Calculated properties

amorphous Ga-Zn oxide (Ga:Zn = 1:1), O atom (bonded to 2 Ga and 1 Zn at 1.85 to 1.97 Å), defect-free, quenched sample 4 | r2SCAN with semicore states (remark: such values missed their lab check; a learned potential made the glass) | quadrupole coupling C_Q of ¹⁷O: 4.77 MHz
amorphous InGaO_x (In/Ga = 1/5), O atom (bonded to 1 In and 2 Ga; 2.98 Å from the defect) at interstitial H (charge +1; as a hydroxyl; nearest metals Ga at 2.4 Å, Ga at 2.5 Å, Ga at 2.9 Å, In at 3.0 Å and Ga at 3.1 Å) | DFT (r2SCAN) (remark: such values missed their lab check; a learned potential made the glass; includes a lasting rearrangement of the glass) | quadrupole coupling C_Q of ¹⁷O: 4.72 MHz | field-gradient asymmetry η: 0.30
amorphous In-Zn oxide (In:Zn = 2:1), O atom (bonded to 3 In; 3.31 Å from the defect) at interstitial H (charge +1; as a hydroxyl; nearest metals In at 2.6 Å, In at 2.7 Å, In at 2.7 Å, Zn at 2.8 Å and In at 2.9 Å) | DFT (r2SCAN) (remark: such values missed their lab check; a learned potential made the glass; includes a lasting rearrangement of the glass) | quadrupole coupling C_Q of ¹⁷O: 6.07 MHz | field-gradient asymmetry η: 0.62
amorphous InGaZnO_x (In/Ga/Zn molar ratio 1/4/1), O atom (bonded to 2 Ga and 1 Zn; 3.09 Å from the defect) at interstitial H (charge -1; as H on metal; nearest metals Ga at 1.6 Å, Zn at 1.8 Å, Ga at 2.8 Å, Ga at 2.9 Å and Ga at 3.0 Å) | LAK on r2SCAN geometries (remark: such values missed their lab check; a learned potential made the glass; usually not the lowest form at this charge) | quadrupole coupling C_Q of ¹⁷O: 5.41 MHz
amorphous InGaZnO_x (In/Ga/Zn molar ratio 5/1/6), O atom (bonded to 1 In and 3 Zn; 2.68 Å from the defect) at interstitial H (charge +1; as a hydroxyl; nearest metals In at 2.6 Å, In at 2.6 Å, Zn at 2.7 Å, Zn at 2.7 Å and In at 3.0 Å) | DFT (r2SCAN) (remark: such values missed their lab check; a learned potential made the glass) | quadrupole coupling C_Q of ¹⁷O: -2.21 MHz | field-gradient asymmetry η: 0.62
amorphous GaZnO_x (Ga/Zn = 5/1), O atom (bonded to 2 Ga and 1 Zn; 2.69 Å from the defect) at an O vacancy (charge 0; the missing O was bonded to 3 Ga; nearest metals Ga at 1.5 Å, Ga at 1.7 Å, Ga at 2.4 Å, Ga at 3.1 Å and Ga at 3.4 Å) | LAK on r2SCAN geometries (remark: such values missed their lab check; a learned potential made the glass) | quadrupole coupling C_Q of ¹⁷O: 4.78 MHz
amorphous InGaZnO_x (In/Ga/Zn molar ratio 5/1/3), O atom (neighbours Zn at 1.91 Å (which has 4 O), In at 2.08 Å (5 O), Zn at 2.21 Å (4 O), In at 2.25 Å (6 O); 2.56 Å from the defect) at an O vacancy holding one H (charge -1; as H on metal; the missing O was bonded to 3 In and 1 Zn; nearest metals In at 1.6 Å, In at 2.0 Å, Zn at 2.1 Å, In at 2.7 Å and In at 3.4 Å) | HSE06 on r2SCAN geometries (remark: such values missed their lab check; a learned potential made the glass; it may ionize in a larger cell; metals trap two of the electrons, and in HSE06 such forms are almost never as stable as charge +1; the sign means little, as η is near 1) | quadrupole coupling C_Q of ¹⁷O: -4.81 MHz | field-gradient asymmetry η: 0.98
amorphous InGaZnO_x (In/Ga/Zn molar ratio 1/1/4), O atom (bonded to 2 In and 2 Zn; 2.76 Å from the defect) (the higher in coupling of 2 such) at an O vacancy holding two H (charge 0; as two H on metals; the missing O was bonded to 2 In and 2 Zn; nearest metals In at 2.0 Å, Zn at 2.1 Å, Zn at 2.2 Å, In at 2.9 Å and Ga at 3.1 Å) | LAK on r2SCAN geometries (remark: such values missed their lab check; a learned potential made the glass; the sign means little, as η is near 1) | quadrupole coupling C_Q of ¹⁷O: -2.85 MHz
a-InGaZnO4 (cooling rate 3 K/ps), O atom (bonded to 1 In, 1 Ga and 1 Zn; 3.15 Å from the defect) at an O vacancy (charge 0; the missing O was bonded to 1 In, 1 Ga and 1 Zn; nearest metals Ga at 1.6 Å, Zn at 1.6 Å, In at 1.9 Å, Ga at 3.5 Å and Ga at 3.6 Å) | DFT (r2SCAN) (remark: such values missed their lab check; a learned potential made the glass) | quadrupole coupling C_Q of ¹⁷O: 3.74 MHz | field-gradient asymmetry η: 0.29
amorphous InGaO_x (In/Ga = 1/2), O atom (bonded to 1 In and 2 Ga; 2.38 Å from the defect) at interstitial H (charge -1; as H on metal; nearest metals Ga at 1.5 Å, Ga at 2.8 Å, Ga at 3.0 Å, Ga at 3.3 Å and In at 3.4 Å) | HSE06 on r2SCAN geometries (remark: such values missed their lab check; a learned potential made the glass; usually not the lowest form at this charge) | quadrupole coupling C_Q of ¹⁷O: 5.56 MHz
amorphous InZnO_x (In/Zn = 1/3), O atom (bonded to 1 In and 3 Zn; 3.17 Å from the defect) at interstitial H (charge -1; as a hydroxyl; nearest metals Zn at 2.3 Å, Zn at 2.4 Å, Zn at 2.5 Å, Zn at 2.5 Å and Zn at 2.5 Å) | LAK on r2SCAN geometries (remark: such values missed their lab check; a learned potential made the glass; it may ionize in a larger cell; metals trap two of the electrons, and in HSE06 such forms are almost never as stable as charge +1) | quadrupole coupling C_Q of ¹⁷O: 3.12 MHz
amorphous InGaZnO_x (In/Ga/Zn molar ratio 1/3/2), O atom (bonded to 2 Ga and 1 Zn; 2.56 Å from the defect) at an O vacancy with one H 3.9 Å away (charge -1; as H on metal; the missing O was bonded to 1 Ga and 3 Zn; the metals nearest to the vacant site are Ga at 1.6 Å, Zn at 1.6 Å, Ga at 2.0 Å, Ga at 3.2 Å and Ga at 3.3 Å) | DFT (r2SCAN) (remark: such values missed their lab check; a learned potential made the glass; it may ionize in a larger cell; metals trap two of the electrons, and in HSE06 such forms are almost never as stable as charge +1) | quadrupole coupling C_Q of ¹⁷O: 4.11 MHz | field-gradient asymmetry η: 0.44